Calculated properties

Cs₂₀Li₂Cu₈GeNb₈MoTe₄₀ [No. 5], neutral V_Cu defect, Cu-rich by r2SCAN → formation energy 1.26 eV
Li2Ba2AgAsTe2 [P3m1], neutral Te vacancy, Te-rich by r2SCAN+rVV10 → formation energy 4.08 eV